PW91 run on monoclinic HfMoO5 in Pm, biaxially strained by +0.75% in the (001) plane finished: orientationally averaged effective hole mass (harmonic average) = 1.999 m0
optB88-vdW run on orthorhombic barium hydride finished: orientationally averaged effective hole mass (harmonic average) = 1.357 m0
mBJ run on hexagonal CO2 (carbon dioxide) in P6222, at 9 GPa (remark: doubtful) finished: orientationally averaged effective hole mass (harmonic average) = 1.937 m0
PBE+D3(BJ) run on monoclinic Al5PAs2Sb2 in Cm, [001] axis strained uniaxially by -2.4% finished: orientationally averaged effective hole mass (harmonic average) = 0.333 m0
WC run on rhombohedral HfTiO4 (hafnium titanate) in R-3m finished: orientationally averaged effective hole mass (harmonic average) = 0.644 m0
PBEsol run on ZrHf3O8 in P2/m finished: orientationally averaged effective hole mass (harmonic average) = 1.997 m0
LDA run on rhombohedral MgCdHf2O6 in R3 finished: orientationally averaged effective hole mass (harmonic average) = 1.432 m0
optB88-vdW run on defect chalcopyrite zinc gallium selenide, under +2.25% shear between [110] and [001] finished: orientationally averaged effective hole mass (harmonic average) = 0.293 m0, energy relative to the unstrained structure = 1.448 meV/atom, shear component of the stress tensor = 0.782 GPa